Crystal	System	Theory	Remark	Result
amorphous Y2Si2O7 network	one N2 molecule, at one cell's lowest site, centred 2.47 Å from the nearest atom of the undisturbed glass, closest contact N to O 2.54 Å, at rest	r2SCAN+rVV10	a learned potential made the glass	net charge of the molecule from Bader analysis -0.06 e; molecular bond length d 1.112 Å; greatest distance moved by any atom of the glass 0.33 Å; strain energy E_strain of the host glass 0.22 eV
homogeneous gas reaction in which Ni(CO)3 oxidatively adds PH3 to afford NiH(PH2)(CO)3	-	PBE0-D3(BJ)//ωB97X-D3(BJ)	the same calculation in ωB97M-V missed its lab check on transition metals' reaction enthalpies; a species has a lower, rearranged form	298 K reaction enthalpy 37.7 kJ/mol
Cr/InAs(110) (single adatom, bare surface)	-	HSE06//r2SCAN+rVV10	the same calculation in r2SCAN+rVV10 missed its lab check on barriers; the adatom is metastable, as it's lower once it enters or rearranges the surface; it may sink or react before it hops; it lies within the top layers, so is no ordinary adatom	adatom migration barrier for hopping in the most favorable direction 0.279 eV
SiH3CH3(ads) → SiH2CH3(ads) + H(ads) on Si-terminated PtSi(011), axes b < a < c, at an Si precoverage of 15.8 nm⁻²	1.58 nm² cell	RPBE//rev-vdW-DF2	not checked against measurements; the surface itself rearranges; the layer rearranges into a lower form than its reference; an adsorbed state may be short-lived; the search may have missed a lower arrangement of the layer	reaction energy for separately adsorbed reactants and products -1.07 eV
otherwise hydrogen-covered silicon (110) face	band of the symmetric Si-H stretch of SiH3 bonded to Ge (one mode per cell) at the reacting site after the step Si2H6(g) → SiH3* + SiH3* (at two bonded surface atoms (bare Si and bare Ge)), 1.3 nm² cell	rev-vdW-DF2	the product may have lower forms	harm. freq. 2125 1/cm
gas-phase protolysis Cu(P(CH3)3)(acac) + CH3OH → Cu(P(CH3)3)(CH3O) + Hacac	Hacac: acetylacetone (enol), acac: acetylacetonate	collision-limit rate theory on ωB97M-V//ωB97X-D3(BJ)	this method missed its lab check on rates; no saddle was found, and the real rate may be far lower	upper bound on log10(k_∞/cm³ molecule⁻¹ s⁻¹) at 100 °C -20.0; upper bound on log10(k_∞/cm³ molecule⁻¹ s⁻¹) at 200 °C -17.5; upper bound on log10(k_∞/cm³ molecule⁻¹ s⁻¹) at 300 °C -15.8; upper bound on log10(k_∞/cm³ molecule⁻¹ s⁻¹) at 400 °C -14.7
gas-phase insertion reaction of SiHCl with WF6 giving W(SiHClF)F5	-	ωB97M-V//ωB97X-D3(BJ)	this method missed its lab check on transition metals' reaction enthalpies	298 K reaction enthalpy -157.1 kJ/mol; free enthalpy of reaction Δ_rG at 100 °C and 1 bar -103.2 kJ/mol; free enthalpy of reaction Δ_rG at 200 °C and 1 bar -87.7 kJ/mol; free enthalpy of reaction Δ_rG at 300 °C and 1 bar -72.1 kJ/mol; free enthalpy of reaction Δ_rG at 400 °C and 1 bar -56.6 kJ/mol
CH3 adsorbed on Al/Sc-terminated Al3Sc(111) precovered with 2.5 acac per nm²	2.03 nm² cell, acac: acetylacetonate	rev-vdW-DF2	this method missed its lab check on clean surfaces; the clean surface's cell may differ in width	ΔE_ads relative to the clean surface (positive = weaker adsorption) 0.22 eV